When trigonal manganese silicon telluride [P-31c] is calculated with TM (remark: not the ground state), the magnetization M is 1.24 μB/atom.
When tetragonal YIrSi₃ [I4mm] is calculated with PET-OMat-S (machine-learned potential), the ΔHf is -0.79 eV/atom.